First-principles data

A Zn atom (bonded to 4 O; 3.45 Å from the defect) at an O vacancy holding one H (charge +1; as H on metal; the missing O was bonded to 4 Zn; nearest metals Zn at 1.9 Å, Zn at 2.0 Å, Zn at 2.1 Å, Zn at 2.7 Å and Zn at 3.4 Å) in a-InZnO (In:Zn = 1:3) was studied in r2SCAN meta-GGA (remark: such values missed their lab check; a learned potential made the glass), where its quadrupole coupling C_Q of ⁶⁷Zn equals 19.1 MHz and its field-gradient asymmetry η equals 0.82. A Zn atom (bonded to 4 O; 3.90 Å from the defect) at an O vacancy (charge +2; the missing O was bonded to 2 Ga and 1 Zn; nearest metals Zn at 2.5 Å, Ga at 2.9 Å, Ga at 2.9 Å, Zn at 2.9 Å and Ga at 3.1 Å) in a-GaZnO (Ga:Zn = 1:1) was studied in r2SCAN meta-GGA (remark: such values missed their lab check; a learned potential made the glass; includes a lasting rearrangement of the glass), where its quadrupole coupling C_Q of ⁶⁷Zn equals 35.6 MHz and its field-gradient asymmetry η equals 0.22. Within HSE06 on r2SCAN geometries, a Zn atom (bonded to 4 O; 2.43 Å from the defect) at an O vacancy (charge +2; the missing O was bonded to 1 Ga and 2 Zn; nearest metals Zn at 2.3 Å, Zn at 2.4 Å, Zn at 2.9 Å, Ga at 3.0 Å and Ga at 3.1 Å) in a-In–Ga–Zn–O with cation ratio In:Ga:Zn = 1:3:6 (remark: such values missed their lab check; a learned potential made the glass; includes a lasting rearrangement of the glass) is found to have a quadrupole coupling C_Q of ⁶⁷Zn of 38.4 MHz. Within r2SCAN meta-GGA, a Zn atom (bonded to 4 O; 3.25 Å from the defect) at an O vacancy with one H 2.1 Å away (charge +1; as H on metal; the missing O was bonded to 3 Ga; the metals nearest to the vacant site are Ga at 1.9 Å, Ga at 2.2 Å, Ga at 2.4 Å, Zn at 2.6 Å and Zn at 2.7 Å) in a-GaZnO (Ga:Zn = 1:2) (remark: such values missed their lab check; a learned potential made the glass) is found to have a quadrupole coupling C_Q of ⁶⁷Zn of 18.3 MHz and a field-gradient asymmetry η of 0.30. Within r2SCAN meta-GGA, a Zn atom (bonded to 4 O; 3.13 Å from the defect) at an O vacancy holding one H (charge -1; as H on metal; the missing O was bonded to 1 In, 1 Ga and 1 Zn; nearest metals Zn at 2.2 Å, Ga at 2.2 Å, In at 2.5 Å, Ga at 2.8 Å and Zn at 3.1 Å) in a-In–Ga–Zn–O with cation ratio In:Ga:Zn = 1:4:1 (remark: such values missed their lab check; a learned potential made the glass; it may ionize in a larger cell; metals trap two of the electrons, and in HSE06 such forms are almost never as stable as charge +1) is found to have a quadrupole coupling C_Q of ⁶⁷Zn of -17.6 MHz and a field-gradient asymmetry η of 0.26. Within r2SCAN meta-GGA, a Zn atom (bonded to 4 O; 3.70 Å from the defect) at an O vacancy holding one H (charge -1; as H on metal; the missing O was bonded to 2 In and 2 Zn; nearest metals Zn at 1.8 Å, Zn at 2.0 Å, In at 2.3 Å, In at 2.7 Å and Zn at 3.4 Å) in amorphous In-Zn oxide (In:Zn = 1:5) (remark: such values missed their lab check; a learned potential made the glass; it may ionize in a larger cell; metals trap two of the electrons, and in HSE06 such forms are almost never as stable as charge +1; the sign means little, as η is near 1) is found to have a quadrupole coupling C_Q of ⁶⁷Zn of -20.3 MHz and a field-gradient asymmetry η of 0.90. A Zn atom (bonded to 4 O; 3.38 Å from the defect) at an O vacancy holding two H (charge +2; as one H on metal and a hydroxyl; the missing O was bonded to 1 Ga and 2 Zn; nearest metals Ga at 1.9 Å, Zn at 2.0 Å, Zn at 2.5 Å, Ga at 3.3 Å and Zn at 3.4 Å) in a-In–Ga–Zn–O with cation ratio In:Ga:Zn = 1:1:2 was studied in r2SCAN meta-GGA (remark: such values missed their lab check; a learned potential made the glass), where its quadrupole coupling C_Q of ⁶⁷Zn equals 33.0 MHz and its field-gradient asymmetry η equals 0.46. A Zn atom (bonded to 4 O; 3.39 Å from the defect) at interstitial H (charge -1; as a hydroxyl; nearest metals Zn at 2.4 Å, Zn at 2.5 Å, Zn at 2.5 Å, Zn at 2.8 Å and Zn at 3.1 Å) in a-GaZnO (Ga:Zn = 1:5) was studied in LAK on r2SCAN geometries (remark: such values missed their lab check; a learned potential made the glass; it may ionize in a larger cell; metals trap two of the electrons, and in HSE06 such forms are almost never as stable as charge +1), where its quadrupole coupling C_Q of ⁶⁷Zn equals -17.6 MHz. Within r2SCAN with semicore states, a Zn atom (bonded to 4 O at 1.93 to 2.04 Å) in a-InZnO (In:Zn = 1:2) (defect-free, quenched sample 7) (remark: such values missed their lab check; a learned potential made the glass) is found to have a quadrupole coupling C_Q of ⁶⁷Zn of -18.3 MHz. Within r2SCAN meta-GGA, a Zn atom (bonded to 3 O and 1 H; to 4 O without the defect; 1.90 Å from the defect) at an O vacancy with one H 4.1 Å away (charge -1; as H on metal; the missing O was bonded to 2 Ga and 1 Zn; the metals nearest to the vacant site are Zn at 1.3 Å, Ga at 1.4 Å, Ga at 2.5 Å, Ga at 3.3 Å and Ga at 3.7 Å) in amorphous Ga-Zn oxide (Ga:Zn = 2:1) (remark: such values missed their lab check; a learned potential made the glass; metals trap two of the electrons; includes a lasting rearrangement of the glass) is found to have a quadrupole coupling C_Q of ⁶⁷Zn of 37.4 MHz and a field-gradient asymmetry η of 0.20.